Simulation summary

Crystal  Symmetry  lab value  Theory  Result
Sr2Ag4In3Sn  P-4m2  -  r²SCAN  per-atom electron population of the occupied Ag(4d) states 9.8; barycentre of the filled part of the Ag 4d band referenced to the Fermi energy -5.13 eV; per-atom electron population of the occupied In(5s) states 1.5; barycentre of the filled part of the In 5s band referenced to the Fermi energy -5.52 eV; per-atom electron population of the occupied In(5p) states 2.6; barycentre of the filled part of the In 5p band referenced to the Fermi energy -2.19 eV
ScPt5Sb  P4/mmm  -  r²SCAN  real dielectric function ε_1(633 nm) 7.2; optical dielectric constant (imaginary part, 633 nm) 44
WIr5Ga4  P4/mmm  -  r²SCAN  K_0 264 GPa
HfTi2Pd4Sb4  I-42m  -  HSE  computed electronic band gap 0.97 eV
C14H23NOSi  P-1  -  r2SCAN+rVV10 shifted to the HSE06 gap  threshold energy for direct absorption of 1 per micrometer 6.88 eV; computed offset of the absorption onset above the band gap 0.40 eV; threshold energy for direct absorption of 10 per micrometer 7.34 eV; α at 589 nm (direct transitions only) 0.00 per μm; limiting efficiency of a 0.5-micrometre-thick solar cell based on the direct absorption spectrum 0.0 %
MnNi5  Cm  -  r²SCAN  computed electronic band gap 0.00 eV
LiP5  Pna21  -  r²SCAN  hole effective mass along the b axis 0.55 m0; hole eff. mass (a direction) 0.81 m0; m*_h,∥c 0.91 m0
C15H9NO4S  P-1  -  r2SCAN+rVV10  conduction-band effective mass 3.50 m0
(C6H8N4)Cl2  C2/m  -  r2SCAN+rVV10  elastic stiffness constant C44 8.2 GPa; elastic stiffness constant C55 15.5 GPa; elastic stiffness constant C66 12.6 GPa; elastic stiffness constant C15 -11.6 GPa; elastic stiffness constant C25 -7.9 GPa; elastic stiffness constant C35 -7.2 GPa
Sr2NiBiN  P4/mmm  -  r²SCAN  volume-normalized absorption cross section of a small nanosphere in water (400–700 nm) 22 μm²/μm³; volume-normalized absorption cross section of a small nanosphere in water (700–1350 nm) 2.7 μm²/μm³
ZrTe2 (zirconium ditelluride)  C2/m  ZrTe2 (P-3m1): density 6.38 g/cm³  r2SCAN+rVV10  G-modulus 34.2 GPa; elastic modulus 87.1 GPa; Poisson's ratio ν 0.28; D_calc 7.19 g/cm³; bulk modulus −V(∂P/∂V) 61.5 GPa; universal anisotropy 0.49
PdAu6In2  C2/m  -  r²SCAN  G-modulus 22.0 GPa; elastic modulus 62.7 GPa; Poisson's ratio ν 0.42; D_calc 15.6 g/cm³; bulk modulus −V(∂P/∂V) 133 GPa; universal anisotropy 1.7
HgMn4Cl8  C2/m  -  r2SCAN+U  m_e* along b 0.84 m0
Cs2VS3  Cmcm  -  r2SCAN+rVV10  average Bader charge of Cs 0.80 e; average Bader charge of V 1.59 e; average Bader charge of S -1.07 e
Ag3MnSc3S8  R-3m  -  r²SCAN  conduction-band effective mass 1.00 m0
Ru5PtAl6  Immm  -  r²SCAN  wavelength of the dip in reflectivity 600 nm; reflectivity at the bottom of the spectral dip 30 %